Calculated properties

F_O in a-InGaZnO4 (cooling rate 270 K/ps) / HISS (remark: a learned potential made the glass; not checked against measurements; the sites that gave a value needn't be typical) / standard deviation over sites of the reaction energy of filling the O vacancy (from ½F2, charge 0 when empty and +1 when filled, Fermi level at the conduction band minimum) 0.44 eV / standard deviation over sites of the reaction energy of filling the O vacancy (from ½F2, charge +2 when empty and +1 when filled, Fermi level at the conduction band minimum) 0.65 eV